According to one-shot HSE06 on r2SCAN+rVV10 orbitals and geometries, an unsupported 8-cation-layer (101) slab cleaved from ferroelectric o-ZrO2 (Pca21) (c as polar axis, positive polar surface functionalized with OH⁻ and negative one with H⁺, areal density 1 per 37 Å² each) (remark: not checked against measurements) has a surface energy γ (mean of both faces, relative to the crystal and free H2O at 0 K) of 1.16 J m⁻², an excess energy over the bulk monoclinic (P21/c) polymorph and free H2O molecules at 0 K of 396.5 meV per cation, an energy of the uncleaved crystal above the bulk monoclinic phase (space group P21/c) of 62.4 meV per cation and a H2O adsorption energy per pair of charges placed on the faces, relative to the clean slab (negative if exothermic) of -2.894 eV.
According to r2SCAN + SOC, Sc2RuIn (P4/mmm) (remark: not checked against measurements) has a S_F, summed over both spins of 16.7 Å⁻², a mean Fermi velocity v_F of 6.85 ×10⁵ m/s and an electronic density of states at the Fermi energy, N(E_F) of 0.307 states/(eV atom).
At the HSE06-D3(BJ)//r2SCAN+rVV10 level, the etch step (*O)2SiF2 + H2S(g) → (*O)SiF2(SH) + *OH (H2S breaking the Si-O back bond) on OH-terminated α-quartz SiO2(0001) (geminal silanols, 9.7 OH/nm²) (1.44 nm² supercell) shows a calculated band gap of the thin slab before the reaction step, including surface states of 7.41 eV, a highest occupied level of the slab relative to the vacuum level before reaction of -9.11 eV, an E_LUMO − E_vac of the slab before reaction of -1.70 eV, a calculated HOMO–LUMO gap of the thin slab at the transition state, including surface states of 7.19 eV and a calculated electronic gap of the thin slab model with surface-bound products, counting surface states of 6.59 eV.
At the a collision-limit estimate on PBE0-D3(BJ) level, the gas-phase reaction BBr3(PMe3) → BBr3 + PMe3 (remark: not checked against measurements) shows a log10(k∞,max/s⁻¹) at 200 °C of 1.0, a log10(k∞,max/s⁻¹) at 300 °C of 4.1 and a log10(k∞,max/s⁻¹) at 400 °C of 6.2.
At the ωB97M-V//r2SCAN+rVV10 level, the reaction O-H* + AlMe3 → O-AlMe2* + CH4 (AlMe3 = trimethylaluminium) on non-crystalline Al2O3 with 7.2 surface OH groups per square nanometer (1.11 nm² surface unit cell) (remark: r2SCAN+rVV10 missed its lab check on barriers; a lower path may exist; includes a surface proton's move; one patch of a glass that a learned potential made; the slab has a lower form) shows an E_a from the adsorbed state of 0.56 eV.
At the transition-state theory on optB88-vdW//r2SCAN+rVV10 level, the reaction HfCp(NMe2)3 → C11H22HfN3* + H* (by C-H scission; HfCp(NMe2)3 = (cyclopentadienyl)tris(dimethylamido)hafnium) at a full inhibitor layer of butanal (bound by butanal → C4H7O* + ½ H2; 3.8 per nm²) on clean (0001) facet of Ru (1.57 nm² surface unit cell, gas-phase pressure of 10 Pa) (remark: not checked against measurements; a product has no bond to the surface, and might desorb; an unconfirmed saddle; with estimated vibrations) shows a log10(k_−1/s⁻¹) for the reverse step at 250 °C of 7.1.
According to PBEsol on r2SCAN geometries, the coherent twin boundary on (111) in GaSb (F-43m) (rotational twin, free-electron concentration 2×10²⁰ cm⁻³) (remark: not checked against measurements) has a fault energy per unit area of 22.5 mJ/m².
At the scalar-relativistic r2SCAN level, an isolated neutral F–Bi atom pair (most stable electronic state found, plus sign indicates excess positive charge on the Bi side) shows a dipole moment at R = 0.6 Å of -1.25 D, a dipole moment at R = 0.7 Å of -0.46 D, a dipole moment at R = 0.8 Å of -0.76 D, a dipole moment at R = 0.9 Å of -3.59 D, a dipole moment at R = 1 Å of -4.86 D and a dipole moment at R = 1.1 Å of -3.59 D.
At the HSE06 on r2SCAN geometries level, an In atom (bonded to 6 O; 2.79 Å from the defect) at an O vacancy holding one H (charge -1; as H on metal; the missing O was bonded to 2 In, 1 Ga and 1 Zn; nearest metals Zn at 1.9 Å, Ga at 2.0 Å, In at 2.6 Å, In at 2.8 Å and Ga at 3.2 Å) in low-density amorphous InGaZnO4 (5.53 g/cm³) (remark: such values missed their lab check, which had only other elements; a learned potential made the glass; metals trap two of the electrons, and in HSE06 such forms are almost never as stable as charge +1) shows a ¹¹⁵In NMR quadrupolar coupling parameter C_Q of 227 MHz.
At the transition-state theory with Eckart tunneling on ωB97M-V//ωB97X-D3(BJ) level, the gas-phase reaction Ru(C2H5)Cp(CO)2 + SiCl(OSiH3)3 → RuCpCl(CO)2 + Si(OSiH3)3(CH2CH3) (second reactant: a molecular model of a chloride; surface modeled: silica) (remark: not checked against measurements) shows a log₁₀ reaction probability per collision (100 °C, high-pressure limit) of -31.8, a log₁₀ reaction probability per collision (200 °C, high-pressure limit) of -26.8, a log₁₀ reaction probability per collision (300 °C, high-pressure limit) of -23.6 and a log₁₀ reaction probability per collision (400 °C, high-pressure limit) of -21.3.
At the r2SCAN+rVV10 level, BuNH2 adsorbed on bare α-MoO3(010) (coverage 0.77 per nm², intact) shows a surface distortion energy of 1.54 eV, a ΔE_def of the adsorbate of 0.06 eV, an interaction energy of the deformed adsorbate and surface of -2.25 eV and a ΔE_c,nl on adsorption (nonlocal dispersion term) of -0.34 eV.
According to PBE0-D3(BJ)//ωB97X-D3(BJ), the gas-phase dissociative ionization e⁻ + B(CH2SiMe3)Cl2 → BCl2 + CH2SiMe3⁺ (rearranged) + 2 e⁻ (remark: not checked against measurements) has a thermodynamic energy threshold E_thr at 0 K of 10.93 eV.
At the DD-r2SCAN level, Zn incorporated on the La sublattice in hexagonal La2O3 (net magnetization 0 μB (q = -1), 1 μB (q = -2)) (remark: one charge is never the lowest (negative U); one vibration describes it poorly; such values missed their lab check) shows a Huang–Rhys S of the final charge state -1 after a vertical transition at the geometry of charge state -2 of 53, an effective vibrational energy ħΩ of the charge -1 state along the -1/-2 configuration coordinate of 29 meV and an effective vibrational energy ħΩ of the charge -2 state along the -1/-2 configuration coordinate of 19 meV.
At the r2SCAN-D4/SMD//B3LYP-D4 level, the aqueous oxidation of the Si-Si bond of Si(SiH3)2(OH)-SiH3 (a cluster model of silicon) by H2O2 with H3O⁺ (3 more explicit waters, c(etchant) = 1 mol/L, etchant preassembled, oxidation in one step) (remark: this method missed its lab check) shows a Gibbs energy of activation at 25 °C taken as the largest increase from the reactants or any preceding minimum of 66.6 kJ mol⁻¹ and a log10 k (Eyring, per bond, k in s⁻¹, 25 °C, 1 M preassociated etchant) of 1.1.
According to PBE0-D3(BJ)//ωB97X-D3(BJ), the H-loss channel forming SiH2F⁻ in DEA to gaseous SiH3F (remark: not checked against measurements) has a thermodynamic energy threshold E_thr at 0 K of 2.40 eV.
At the LDA on PBEsol geometries level, randomly placed Cu atoms on Al sites in CuAl2 (I4/mcm) (defect-to-lattice-site ratio 2.9:100, corresponding to 4% of the aluminum positions) shows an electronic density of states at the Fermi energy, N(E_F) of 0.36 states/(eV atom).
At the r2SCAN+rVV10 level, Ca-Si co-doped wurtzite AlN with 8.33% Ca and 8.33% Si on the cation sites ((0001) film, -1% biaxial strain, Al40Ca4Si4N48 SQS cell, homogeneous polarization switching via the h-BN-like structure) shows an average displacement of the anions with respect to the cations of 1.231 Å and an effective charge of an anion over its travel of -2.96 e.
According to harmonic transition-state theory on RPBE//rev-vdW-DF2, the reaction Ni(CH2CHCH2)(Cp)* → Ni(Cp)* + CH2CHCH2* on Ni/Si-terminated NiSi(111) has a log10(k_1/s⁻¹), forward step, T = 200 °C of 9.2, a log10(k_1/s⁻¹), forward step, T = 300 °C of 10.0, a log10(k_1/s⁻¹), forward step, T = 400 °C of 10.6, a log10 of the reverse reaction rate per site in s⁻¹ at unit coverages and 300 °C of -10.7 and a log10 of the reaction probability per incident gas molecule at 300 °C of -4.0.
At the harmonic transition-state theory on rev-vdW-DF2 level, the reaction SiI2N(C(CH3)(NCH3))(CH3)* → Me-amd* + SiI2* on Si-terminated MnP-type RhSi(011) (axes b < a < c) (Me-amd: N,N'-dimethylacetamidinate) (remark: this method missed its lab check on barriers) shows a log10(k_1/s⁻¹), forward step, T = 200 °C of 6.3, a log10(k_1/s⁻¹), forward step, T = 300 °C of 7.4, a log10(k_1/s⁻¹), forward step, T = 400 °C of 8.1 and a log10 of the reverse reaction rate per site in s⁻¹ at unit coverages and 300 °C of 4.6.
At the r2SCAN with semicore states level, a Ga atom (bonded to 5 O at 1.85 to 2.02 Å) in Ga2O3 (amorphous) (defect-free quenched configuration #3) (remark: such values missed their lab check; a learned potential made the glass) shows a ⁷¹Ga quadrupolar coupling constant C_Q of -21.2 MHz.
According to r2SCAN meta-GGA, an ordered alloy with Ge on 1 of 8 Si sites in Si (Fd-3m) (neutral Si7Ge supercell, space group P-43m, uniaxial tension along [111], all other stress components relaxed) has a volumetric strain at a tensile strain of 15% of 11.8 %, a volumetric strain at a tensile strain of 17.5% of 13.9 %, a volumetric strain at a tensile strain of 18.8% of 15.0 %, a volumetric strain at a tensile strain of 20% of 16.0 %, a volumetric strain at a tensile strain of 21.2% of 17.3 % and a volumetric strain at a tensile strain of 22.5% of 18.5 %.
At the HSE06 ΔSCF on r2SCAN+rVV10 geometries level, an O atom (bonded to C, and to Mg of the surface; one of 2 alike) of intact adsorbed CO2 on clean (100)-oriented MgO surface (areal coverage of 0.71 per square nanometer) shows a binding energy E_b of the oxygen 1s level with respect to the vacuum level of the surface without adsorbates (calibrated to one measured line) of 536.03 eV and an O 1s CLS relative to the substrate component of 2.34 eV.
At the r2SCAN+rVV10 level, layered hexagonal (held flat) Al0.67Sc0.33N with Mg on 8.33% of the cation sites and O on 8.33% of the anion sites (stress-free, one quasi-random Al28Sc16Mg4N44O4 cell) shows an average Bader charge per Al atom of 2.51 e, an average Bader charge per Sc atom of 1.89 e, an average Bader charge per Mg atom of 1.71 e, an average Bader charge per N atom of -2.29 e and an average Bader charge per O atom of -1.60 e.
According to BEEF-vdW on rescaled rev-vdW-DF2 geometries, Ti in place of one Ni atom in the top plane of the ferromagnetic Ni(100) surface (remark: the same calculation in rev-vdW-DF2 missed its lab check on pure metals) has a Ti-on-Ni substitutional formation energy E_form with chemical potentials from the elemental solids (Ni ferromagnetic) of -1.33 eV and an energy change on moving the impurity to this site from an equivalent site 5.2 Å below the surface of 0.13 eV.